At the r2SCAN level, TaN (tantalum mononitride) (P-6m2) (WC structure, uniaxial tensile stress along [0001] superimposed on a constant 4 GPa hydrostatic pressure, stress and strain measured from the pressurized state) (remark: past the first instability in r2SCAN) shows a length of the most stretched Ta–N bond at 32.5% tensile strain of 2.522 angstrom, a length of the most stretched Ta–N bond at 35% tensile strain of 2.548 angstrom and a length of the most stretched Ta–N bond at 37.5% tensile strain of 2.573 angstrom.